Calculated properties

formula; symmetry; method; result
La3Mg3Pd2In; P-62m; r²SCAN; "quadrupole coupling size (Mg) 0.758 MHz; highest NQR line (Mg) 0.211 MHz; field gradient Vzz (Pd) 11.0 ×10²¹ V/m²; field gradient's asymmetry (Pd) 0.00; quadrupole coupling size (Pd) 175 MHz; highest NQR line (Pd) 52.6 MHz"
orthorhombic Ca₂Ir₃As₄; Fmmm, No. 69; r²SCAN; "quadrupole coupling size (As) 103 MHz; highest NQR line (As) 51.6 MHz"
rhombohedral BaCa₂Ag₂Sn₂; R3̄m, No. 166; r²SCAN; "quadrupole coupling size (Ca) 0.865 MHz; highest NQR line (Ca) 0.185 MHz; field gradient Vzz (Ag) 15.5 ×10²¹ V/m²; field gradient's asymmetry (Ag) 0.00; field gradient Vzz (Sn) -1.78 ×10²¹ V/m²; field gradient's asymmetry (Sn) 0.00"
tetragonal Au₅GeBi; P4/mmm, No. 123; r²SCAN; "quadrupole coupling size (Bi) 120 MHz; highest NQR line (Bi) 20.1 MHz"
tetragonal CaLa₂SiN; P4/mmm, No. 123; r²SCAN; "quadrupole coupling size (N) 1.05 MHz; highest NQR line (N) 0.786 MHz"
K4VBr6; R-3c; r²SCAN+U+rVV10; "quadrupole coupling size (Br) 85.0 MHz; highest NQR line (Br) 42.9 MHz"
orthorhombic Ni₅CuIn₂; Pbam, No. 55; r²SCAN; "quadrupole coupling size (In) 14.3 MHz; highest NQR line (In) 2.36 MHz"
monoclinic BiInBr₆; C2, No. 5; r²SCAN+rVV10; "quadrupole coupling size (In) 14.5 MHz; highest NQR line (In) 2.39 MHz"
orthorhombic Rb₂SrF₄; Pbca, No. 61; r²SCAN; "quadrupole coupling size (Sr) 15.9 MHz; highest NQR line (Sr) 2.53 MHz"
orthorhombic CsZnRhF₆; Imma, No. 74; r²SCAN; "quadrupole coupling size (Zn) 11.2 MHz; highest NQR line (Zn) 3.36 MHz; field gradient Vzz (Rh) 6.20 ×10²¹ V/m²; field gradient's asymmetry (Rh) 0.03"
rhombohedral BaCa₂LaIn₄; R3̄m, No. 166; r²SCAN; "quadrupole coupling size (Ca) 0.737 MHz; highest NQR line (Ca) 0.158 MHz; field gradient Vzz (La) -3.08 ×10²¹ V/m²; field gradient's asymmetry (La) 0.00; quadrupole coupling size (La) 15.3 MHz; highest NQR line (La) 3.28 MHz"
MnTi3O8; P63mc; r²SCAN+U; "quadrupole coupling size (Ti) 21.4 MHz; highest NQR line (Ti) 4.45 MHz"
KNaMgH4; Cmcm; r²SCAN; "quadrupole coupling size (Na) 0.551 MHz; highest NQR line (Na) 0.276 MHz; field gradient Vzz (Mg) -0.21 ×10²¹ V/m²; field gradient's asymmetry (Mg) 0.12; quadrupole coupling size (Mg) 1.01 MHz; highest NQR line (Mg) 0.301 MHz"
Mo2Ru5AlB2; P4/mbm; r²SCAN; "quadrupole coupling size (Al) 1.24 MHz; highest NQR line (Al) 0.371 MHz; field gradient Vzz (B) 0.21 ×10²¹ V/m²; field gradient's asymmetry (B) 0.71; quadrupole coupling size (B) 0.206 MHz; highest NQR line (B) 0.111 MHz"
hexagonal LaMg₂In₃; P6₃/mmc, No. 194; r²SCAN; "quadrupole coupling size (Mg) 3.39 MHz; highest NQR line (Mg) 1.02 MHz"
rhombohedral Cs₂TiW₃O₁₂; R3̄m, No. 166; r²SCAN; "quadrupole coupling size (Ti) 8.77 MHz; highest NQR line (Ti) 1.88 MHz; field gradient Vzz (W) -29.5 ×10²¹ V/m²; field gradient's asymmetry (W) 0.29"